Crystal  Symmetry  System  Method  Result
Fe4 Ni1 P1  P3m1, trigonal  transition: Curie  r2SCAN linear response  mean-field Curie temperature from linear-response theory 1894 K; Curie-Weiss temperature from linear response 1647 K; width of the magnon spectrum calculated by linear response 806 meV; magnon stiffness (linear response) 290 meV Å²
MnF3  C2/c  transition: Curie  PBE+U linear response, mean field  mean-field Curie temperature from linear-response theory 222 K
Co1 Cr1 O6 Sm2  P21/c, monoclinic  transition: Curie  r2SCAN linear response  mean-field Curie temperature from linear-response theory 209 K; Curie-Weiss temperature from linear response 209 K; width of the magnon spectrum calculated by linear response 49 meV; magnon stiffness (linear response) 225 meV Å²
Co3 Fe4 Ni1  R-3m, rhombohedral  transition: Curie  PBE linear response, mean field  mean-field Curie temperature from linear-response theory 2201 K
Cr2 Na1 O4  C2/m, monoclinic  transition: Curie  r2SCAN linear response, mean field  mean-field Curie temperature from linear-response theory 565 K
FeNi2Pt  P4/mmm  transition: Curie  PBE linear response, mean field  mean-field Curie temperature from linear-response theory 643 K
LiFeCl3  Amm2  transition: Curie  r2SCAN linear response, mean field  mean-field Curie temperature from linear-response theory 117 K
VTcF6  R-3  transition: Curie  r2SCAN linear response  mean-field Curie temperature from linear-response theory 439 K; Curie-Weiss temperature from linear response -422 K; width of the magnon spectrum calculated by linear response 91 meV
Ba2 O6 Re1 Tc1  Fm-3m, cubic  transition: Curie  PBE linear response, mean field  mean-field Curie temperature from linear-response theory 1110 K
tetragonal Heusler Pt2MnGa  -  transition: Curie  r2SCAN linear response, mean field  mean-field Curie temperature from linear-response theory 495 K
Cu2 Mn1 O3  Cmc21, orthorhombic  transition: Curie  PBE linear response, mean field  mean-field Curie temperature from linear-response theory 422 K
Mn2Se3  P-3m1  transition: Curie  r2SCAN linear response, mean field  mean-field Curie temperature from linear-response theory 883 K
Al1 Fe2 Ir2  I4/mmm, tetragonal  transition: Curie  PBE linear response, mean field  mean-field Curie temperature from linear-response theory 1057 K
Cr1 Fe3 O6  R3, rhombohedral  transition: Curie  r2SCAN linear response, mean field  mean-field Curie temperature from linear-response theory 1004 K
quadruple perovskite CaCu3Mn4O12  -  transition: Curie  PBE+U linear response, mean field  mean-field Curie temperature from linear-response theory 211 K
Mn1 Rh2 V1  Fm-3m, cubic  transition: Curie  PBE linear response, mean field  mean-field Curie temperature from linear-response theory 444 K
K2 Mn5 O10  C2/m, monoclinic  transition: Curie  PBE+U linear response, mean field  mean-field Curie temperature from linear-response theory 244 K
Co2 H1  Pnnm, orthorhombic  transition: Curie  PBE linear response, mean field  mean-field Curie temperature from linear-response theory 1836 K